Computed values

[PET-OMat-S (machine-learned potential)] Sc₃NbPd₁₂ (space group P4/mmm, tetragonal), neutral Sc-on-Pd antisite defect (site 1 of 5), 32-atom supercell, elemental reference states: E_f = 0.83 eV
[PET-MAD-S 1.6 (machine-learned potential)] TiV₂MoN₄ (space group P3m1, trigonal), neutral vanadium vacancy (site 1 of 2), 32-atom supercell, elemental reference states: E_f = 3.93 eV
[PET-OMat-S (machine-learned potential)] Na₃InCl₆ (space group P3̄1c, trigonal), neutral Na vacancy (site 2 of 2), 40-atom supercell, elemental reference states: E_f = 3.82 eV
[r²SCAN] Mg3Cd4S4Se3 (space group P1), neutral Se vacancy (next to 3 Cd and 1 Mg), 28-atom cell, from the pure elements: E_f = 3.20 eV